| crystal | space group | method | result |
|---|---|---|---|
| Ba6Mn5OS15 | C2221 | DFT (r2SCAN) | minimum manganese–oxygen bond distance d_min 1.84 angstrom; minimum manganese–sulfur bond distance d_min 2.29 angstrom; minimum barium–sulfur bond distance d_min 3.11 angstrom |
| MgAl₂TeSe₃ | P1, #1 | r²SCAN+rVV10 | minimum aluminum–selenium bond distance d_min 2.40 angstrom; minimum magnesium–selenium bond distance d_min 2.58 angstrom; minimum aluminum–tellurium bond distance d_min 2.60 angstrom |
| Hf₃CuAu₂Zn₃ | P6̄2m, #189 | DFT (r2SCAN) | minimum copper–zinc bond distance d_min 2.50 angstrom; minimum gold–zinc bond distance d_min 2.72 angstrom; minimum hafnium–copper bond distance d_min 2.79 angstrom |
| Tb₂Ni₅C₃ | P4/mbm, #127 | DFT (r2SCAN) | C–C nearest-neighbor distance 1.36 angstrom; minimum nickel–carbon bond distance d_min 1.84 angstrom; minimum terbium–carbon bond distance d_min 2.72 angstrom |
| Na₅AlS₄ | P2₁/m, #11 | DFT (r2SCAN) | minimum aluminum–sulfur bond distance d_min 2.27 angstrom; minimum sodium–sulfur bond distance d_min 2.64 angstrom |
| SrRhGa3 | I4mm | DFT (r2SCAN) | minimum rhodium–gallium bond distance d_min 2.46 angstrom; minimum strontium–gallium bond distance d_min 3.27 angstrom |
| Zn₂NiV₃O₈ | C2, #5 | r²SCAN+U | minimum vanadium–oxygen bond distance d_min 1.93 angstrom; minimum zinc–oxygen bond distance d_min 1.94 angstrom; minimum nickel–oxygen bond distance d_min 2.05 angstrom |
| Mg₃Ga₄Al₄ | Immm, #71 | DFT (r2SCAN) | minimum gallium–aluminum bond distance d_min 2.53 angstrom; minimum magnesium–gallium bond distance d_min 2.89 angstrom |
| β-strontium disilicide | I4₁/amd, #141 | DFT (r2SCAN) | Si–Si nearest-neighbor distance 2.32 angstrom; minimum strontium–silicon bond distance d_min 3.20 angstrom |
| Tl2ZrBr2Cl4 | C2/m | r²SCAN+rVV10 | minimum zirconium–chlorine bond distance d_min 2.46 angstrom; minimum zirconium–bromine bond distance d_min 2.64 angstrom; minimum thallium–chlorine bond distance d_min 3.34 angstrom |
| HoIrGe | Pnma, #62 | DFT (r2SCAN) | minimum iridium–germanium bond distance d_min 2.54 angstrom; minimum holmium–germanium bond distance d_min 2.95 angstrom |
| Zn₂Ga₆Al₃ | R3̄m, #166 | DFT (r2SCAN) | minimum zinc–gallium bond distance d_min 2.69 angstrom; minimum gallium–aluminum bond distance d_min 2.75 angstrom |